DFT results

[r2SCAN+rVV10] slab model of the tetragonal ZrO2 (110) surface (P42/nmc, free-standing, 7 cation layers), hkl relative to a 3.6 Å × 3.6 Å × 5.2 Å cell, unpassivated (remark: not checked against measurements; it may have no barrier to the lower form; only metastable; the k-mesh can miss a band edge): electron affinity E_vac − E_C (bulk E_C, avg. of both faces) = 3.52 eV